DFT (r2SCAN) gives a Zn atom (bonded to 4 O; 3.56 Å from the defect) at interstitial H (charge -1; as H on metal; nearest metals Ga at 1.7 Å, In at 2.0 Å, In at 2.4 Å, In at 3.2 Å and Ga at 3.4 Å) in low-density a-InGaZnO4 (ρ = 4.75 g/cm³) (remark: not checked against measurements; a learned potential made the glass; usually not the lowest form at this charge; without the cell's charged background, about 0.2 eV higher per unit of positive charge; with the core hole its sign may differ) a Zn 1s binding energy shift in the initial-state approximation, relative to the Zn mean in the pristine film of -0.24 eV and a defect-induced initial-state shift in the Zn 1s binding energy of the same atom of -0.04 eV.

LAK predicts that oxygen interstitial in an amorphous SiO2 capacitor stack with TaN(001) electrodes and 4.0 additional O atoms per nm² (2.1 Å from the outermost electrode layer at interface 2, areal density 8.0×10¹³ cm⁻²) (remark: one site in one model; only its sign was checked against measurements) has a ΔΦB,n (> 0 when the effective work function increases) of 0.22 eV.

r2SCAN + spin-orbit coupling predicts that L12 Rh3Sc (remark: not checked against measurements) has a ballistic conductance per unit area across the (001) plane of 1.02 ×10¹⁵ S/m², a ballistic conductance per unit area across the (110) plane of 0.966 ×10¹⁵ S/m², a ballistic conductance per unit area across the (111) plane of 0.975 ×10¹⁵ S/m² and an average Sharvin conductance per unit area over all plane orientations of 0.988 ×10¹⁵ S/m².

DLPNO-CCSD(T)/CBS//B3LYP-D4 plus ωB97M-V/SMD solvation with no outer waters and a literature proton hydration energy gives the reaction [ZrCl(OH)3(H2O)2] + Cl⁻ + H⁺ ⇌ [ZrCl2(OH)2(H2O)2] + H2O in aqueous solution (remark: not checked against measurements, and ωB97M-V/SMD's mean absolute error on binding constants is 8.1 log units) a decimal logarithm of the equilibrium constant K at 25 °C of 10.0.

r2SCAN+rVV10 gives niobium-doped 2H-MoS2 (P63/mmc) at a doping level of 7.7×10²⁰ atoms/cm³ (4.17% Mo-site substitution) (bulk layered crystal, periodic array of neutral dopants, at the undoped r2SCAN+rVV10 lattice, site symmetry -6m2) (remark: not checked against measurements) a mean Nb nearest-neighbour bond length of 2.443 Å, a Nb off-centering distance of 0.00 Å and an avg. NN bond length of the replaced host atom (undoped) of 2.405 Å.

CCSD(T)//ωB97X-D3(BJ) predicts that the gas-phase ion-pair formation e⁻ + AlH2(NMe2) → AlH2⁺ + NMe2⁻ + e⁻ (remark: not checked against measurements) has a 0 K thermochemical threshold energy of 10.72 eV.

ωB97M-V/SMD//B3LYP-D4 with no outer waters gives the aqueous conversion of [Cu(CH3S)(H2O)4]⁺ (square pyramidal, doublet, ligand bound by 1 thiol S) to [Cu(CH3S)(H2O)5]⁺ (octahedral, doublet, ligand bound by 1 thiol S) (balanced by liquid water; ligand, in any protonation state: methanethiolate) (remark: not checked against measurements) a standard Gibbs energy change (ΔG°, 25 °C) of 5.3 kJ/mol.

rev-vdW-DF2 predicts that CNC(CH3)NC on the mixed cobalt/silicon-terminated CoSi (100) surface has a minimum bond length from adsorbed-species carbon to surface cobalt of 1.74 Å, a d_max(C-N) within the adsorbate of 1.34 Å, a C–C bond length in the adsorbate of 1.49 Å and a C–H bond length in the adsorbate of 1.10 Å.

PBE0-D3(BJ) on r2SCAN+rVV10 geometries gives the reaction B-O + NH3 → B-NH2 + H-O of one molecule with one B-O bond in B- and P-doped silica glass with B:P:Si = 3:2:14 (simulated as Si28B6P4O75) (at a representative 1.37 Å B–O bond, attacked B coordinated by 3 O, leaving O by 1 B and 1 Si, B–O–Si angle 138°) (remark: the glass is a bond-switching model) a computed zone-centre energy gap of the cell prior to the molecule's arrival of 7.73 eV, a computed Γ-point band gap of the supercell in the pre-reaction complex of 7.67 eV, a computed band gap Eg at Γ for the transition structure of 7.67 eV and a computed HOMO–LUMO gap of the product cell at Γ of 7.15 eV.

r2SCAN+rVV10 gives monoclinic (P21/c) Hf0.5Zr0.5O2 with Y on 12.5% of the cation sites and compensating vacancies on 3.12% of the O sites (clamped to the polar phase's (111) plane at +2% biaxial strain, in its own lowest orientation, one quasi-random Hf14Zr14Y4O62 cell) an ECN(O) of 3.3 and an average bond distance of O to its bonded neighbors of 2.135 Å.

HSE06//r2SCAN+rVV10 gives the removal of one surface atom as PCl3(g) on Cl-adsorbed InP(110) (θ = 4.1 Cl/nm², initially adsorbate-free surface) (1.47 nm² surface cell) (remark: not checked against measurements; a rebuilt layer, which a real surface needn't reach; an upper bound) an E_rem, lowest value among the sites found, any ligands sourced from the surface of 4.11 eV.

DFT (LDA) predicts that the planar-constrained layered hexagonal phase of AlN with 2.08% of the cations replaced by Mg and 2.08% of the anions by O (σ = 0, single SQS configuration, Al47MgN47O) (remark: the same calculation in HSE06 missed its lab check) has a computed E_gap (counting any defect levels) of 3.5 eV.

PBE0-D3(BJ) predicts that the gas-phase reaction SiF2I2 → SiF2 + I2 (remark: the same calculation in ωB97M-V missed its lab check on main-group barriers) has a transition-state enthalpy relative to reactants at 298 K, one step of 317.5 kJ/mol and an Eyring activation entropy at 298 K and 1 bar (single step) of 29 J/(mol K).

ωB97M-V//r2SCAN+rVV10 gives the etch step (*Ge)2(*SiH)GeH + HF(g) → (*Ge)2GeHF + *SiH2 (HF breaking the Ge-Si dimer bond) on Si0.5Ge0.5(100)-(2×1), with one H on each dimer atom (1.22 nm² cell) (remark: r2SCAN+rVV10 missed its lab check on barriers; one random arrangement of the alloy) an Ea from the adsorbed state of 1.72 eV, a transition state energy with respect to the separated reactants of 1.57 eV, an Ea,rev of 2.09 eV and an overall barrier (largest rise from any state to a later one) of 1.72 eV.

rev-vdW-DF2 predicts that an ordered monolayer of the phosphonic acid C11H23O3P (R-PO(OH)2 → RPO3H* + ½ H2, R = undec-10-enyl) on bare Co(0001) (3.81 molecules per nm², 1 per cell) (remark: this kind of calculation missed its lab check; such changes were mostly too negative) has a work-function modification Δϕ due to the coating of -1.30 eV.

transition-state theory on optB88-vdW//r2SCAN+rVV10 gives MoCl5 adsorbed on a full inhibitor layer of pinacolborane (bound by HBpin + H* → BC6H12O2* + H2; 2.8 per nm²) on amorphous SiO2 surface with an OH density of 4.1 nm⁻² (1.45 nm² supercell) (remark: not checked against measurements; one patch of a glass that a learned potential made; the reference layer relaxed to a lower form; the slab has a lower form; with estimated vibrations) an Arrhenius activation energy for molecular desorption (400 °C) of 0.71 eV, a 250 °C rate constant for desorption as the intact molecule, as log10(k/s⁻¹) of 9.6, a 400 °C rate constant for desorption as the intact molecule, as log10(k/s⁻¹) of 11.2 and a 550 °C rate constant for desorption as the intact molecule, as log10(k/s⁻¹) of 12.2.

r2SCAN+rVV10 gives the Ag(110)/w-AlN(0001)/Ag(110) capacitor in short circuit (8 cation layers thick, fcc Ag strained to match the film, abrupt interfaces, single domain) (remark: not checked against measurements; the electrode is strained by up to 7.0%; an electrode reconstructed) an out-of-plane electric field Ez inside the film (negative if antiparallel to P) of -8.1 MV/cm.

ωB97M-V/C-PCM//B3LYP-D4 predicts that the aqueous cleavage of the Ge-Ge bond of Ge(GeH3)(SiH3)(OH)-GeH3 (a cluster model of SiGe) by F⁻ (3 further explicit waters, etchant at 1 mol/L, direct path with no adduct) (remark: this method missed its lab check; the change with temperature is unreliable; ωB97M-V's barriers for Ge and SiGe are far above those from measured etch rates) has a log10 of the reaction rate per bond in 1/s from the Eyring equation at 80 °C with 1 M etchant of -6.9.

RPBE//rev-vdW-DF2 gives MoCl5* + Si* → MoCl4* + SiCl* over Mo(110) at an Si precoverage of 10.7 per nm² (surface cell area 1.12 nm²) (remark: an adsorbed state may be short-lived; it may split as it lands; the saddle has no imaginary mode on a rigid slab; the barrier may be too low, as DFT didn't follow the whole path; DFT didn't follow the whole path) an ETS − EIS, with the reactants adsorbed separately as the initial state of 0.86 eV.

vdW-DF2 gives CH2F2/(2×2)-O/Ir(111) with a quarter monolayer of fcc-site O (coverage 0.98 × 10¹⁴ cm⁻², molecular state) (remark: not checked against measurements) an electronic adsorption energy ΔE_ads, exothermic negative of -0.29 eV.

PW6B95-D3(BJ)//ωB97X-D3(BJ) predicts that an intermediate in the gas-phase ligand-exchange reaction MoOF4 + Al(CH3)2Cl → MoOClF3 + Al(CH3)2F (singlet spin state, old bonds retained alongside the new) (remark: not checked against measurements) has an enthalpy relative to the separated reactants at 298 K of -102.9 kJ/mol.

a mean-field microkinetic model on rev-vdW-DF2 (worse than guessing on published processes) gives thermal ALD of MoSi2 on the Si-terminated (112) face of MoSi2 in its tetragonal structure (MoO2Br2 pulse then SiH3N(CH3)2 pulse) (doses: 10 Pa for 2 s then 100 Pa for 10 s, with 5 s purges) (remark: this model missed its lab check; some by-products' volatility is assumed; saturation is unsure, as dense layers rebuild the surface; no growth of MoSi2, with solid SiO2 favoured; that may be false, as this functional puts deposition too far uphill) a net GPC (Mo, 100 °C) of 0.00 atoms/nm², a net GPC (Si, 100 °C) of 0.00 atoms/nm², a net GPC (Mo, 400 °C) of 0.00 atoms/nm² and a net GPC (Si, 400 °C) of 0.00 atoms/nm².

PBEsol on r2SCAN+rVV10 geometries predicts that a slab model of the orthorhombic Pca21 ZrO2 (001) surface (free-standing, 6 cation layers) (polar axis [001], adsorbed species: OH⁻ (positive face) and H⁺ (negative face), 1 each per 27 Å²) (remark: not checked against measurements) has a surface energy σ (mean of both faces, relative to the crystal and free H2O at 0 K) of 1.1 J m⁻², an E − E_ref (ref.: bulk monoclinic P21/c with isolated H2O at 0 K) of 371.4 meV per cation and a relative energy of the parent bulk polymorph, referenced to bulk monoclinic P21/c of 52.3 meV per cation.

CCSD(T)//ωB97X-D3(BJ) predicts that gaseous SiCl2(SMe) (name: dichloro(methanethiolato)silicon) (remark: not checked against measurements) has an IE_v of 8.25 eV, a first adiabatic ionization energy of 7.08 eV, an electron affinity at the fixed neutral geometry of 1.67 eV, an EA_adiab of 2.64 eV and a vertical detachment energy of the anion of 3.49 eV.

r2SCAN+rVV10//rev-vdW-DF2 predicts that an adlayer of tmm on Ru(10-11) (0.93 nm² cell, tmm: trimethylenemethane) (remark: a forced packing, past saturation) has an E_f per adsorbate at 5.4 nm⁻² (average, referenced to CH4(g) and H2(g)) of 4.18 eV.

r2SCAN+rVV10 gives one Cr atom on free-standing monolayer 1T-HfS2 with two S vacancies, one in each face and as close as they can be (remark: this method missed its lab check) a binding energy at the most stable site, relative to the free atom (positive = bound) of 2.76 eV, a transition-state energy for penetration relative to the free atom of -1.07 eV, a formation energy at the most stable site, referenced to bulk Cr of 0.99 eV, a transition-state energy for passing through the sheet, relative to bulk Cr of 2.68 eV, a lowest-energy-site energy with respect to an adatom on the pristine monolayer of -0.36 eV and a transition-state energy of through-layer migration, adatom on the pristine layer as reference of 1.32 eV.

TASK on r2SCAN geometries predicts that InGaZnO4 (space group R3m) doped with 3.1×10²¹ cm⁻³ S on 6.25% of the O sites (crystal with Ga and Zn in separate layers, periodic array of neutral dopants, site beside 1 Ga and 3 Zn, at the undoped r2SCAN lattice, site symmetry 3m, no spin-orbit coupling) (remark: not checked against measurements; another form is close in energy, and other methods may prefer it) has a mean energy of the S p level in the valence band (above the valence band edge) of -0.29 eV, a bottom of the S p level in the valence band (above the valence band edge) of -0.82 eV, a top of the S p level in the valence band (above the valence band edge) of 0.01 eV, a filling of the S p level in the valence band of 100 % and a share on S of the S p level in the valence band of 27 %.

PBE0-D3(BJ)//ωB97X-D3(BJ) gives the formation of the SiHFCl⁺/Br⁻ ion pair in electron collisions with free SiHFClBr molecules (remark: not checked against measurements) a 0 K thermochemical threshold energy of 8.91 eV.

r2SCAN+rVV10 predicts that a zero-bias MIM junction of FE Hf0.5Zr0.5O2(111) (Pca2_1) with Ru(0001) on both sides (d = 6 cation planes, ordered cation sublattice, hcp Ru strained to be commensurate with the film, one domain, abrupt junctions, P referred to cubic fluorite, added N to outermost cation ratio of 1/2 at the top junction, P↑ (toward the top)) (remark: not checked against measurements) has a top-interface CBO shift from the stoichiometric-interface value of 0.14 eV.

LC-ωPBE-D3(BJ)/SMD//B3LYP-D4 gives the aqueous cleavage of the Si-O bond of Si(OH)3-OAs(OH)2 (a cluster model of arsenic-doped oxide) by water (associative mechanism, in pure water, 3 extra water molecules treated explicitly) (remark: this method missed its lab check) a ΔG of the reactant complex vs. separated reactants (25 °C) of 5.7 kJ/mol, a Gibbs free energy of the first transition state (Si-O bond formation) relative to the separated reactants at 25 °C of 56.9 kJ/mol, a relative Gibbs energy of intermediate 1 (adduct, 25 °C, separated reactants = 0) of 51.2 kJ/mol, a ΔG(separated reactants → adduct Int2) at 25 °C of 75.7 kJ/mol, a Gibbs free energy of TS3 (Si-O bond cleavage and H transfer) relative to the separated reactants at 25 °C of 74.7 kJ/mol and a ΔG(separated reactants → product complex) at 25 °C of 13.6 kJ/mol.

PBE0-D3(BJ)/SMD//B3LYP-D4 gives the aqueous reaction Si(CH3)3(NHSi(OH)3) + HF → Si(CH3)3(NH2) + SiF(OH)3 (undissociated molecules at 1 mol/L in pure water, no explicit solvent) (remark: checked against only a few measurements; the continuum hydrates HF too weakly) a free energy of reaction ΔGr (T = 25 °C) of -65.0 kJ/mol.

DFT (r2SCAN) gives a freestanding nanowire (growth direction [100], diameter 1.7 nm) of W (Im-3m, cubic) (45-atom repeat unit) a bond deficit of the ideal cut normalised to the bulk bond count (r_cut = 3.3 Å) of 16 % and a share of atoms with fewer nearest neighbours than in the bulk (ideal cut) of 53 %.